Simulation summary

Mg3Al2Si3O12 in Ia-3d; hybrid DFT (HSE06) (remark: the highest polar mode's); Γ-point TO mode frequency 982 cm-1
cubic dimagnesium germanide; MS2; ΔH_f -0.27 eV atom⁻¹; vs expt.: formation enthalpy = -115 kJ/mol
monteponite (cadmium monoxide); r2SCANh; low-frequency dielectric constant 16.7; vs expt.: static permittivity = 21.9 (300 K, infrared reflectivity)
hexagonal Pr₃Ga₃Ge₂O₁₀S₃ in P6̄2c, #190; r2SCAN0 (remark: 4f levels left out); computed band gap E_g 5.73 eV